Simulation summary

[r²SCAN, with a core hole] SmAuBi₂ (P4/nmm): mean Au 4f7/2 BE (with core hole) = 84.52 eV, maximum Au 4f7/2 BE difference between sites = 0.00 eV